Simulation summary

Formula & Case & Theory & Remark & Binding energy (positive if bound) relative to a free N atom (Fermi level at the CBM of monoclinic HfO2) [eV] \\
\hline
V_O–N pair near the monoclinic HfO$_2$(001)/amorphous SiO$_2$ heterointerface & 5.9 Å inside the m-HfO$_2$ layer, measured from interface 1 & DFT-r2SCAN & one site in one model; not checked against measurements & 9.39 \\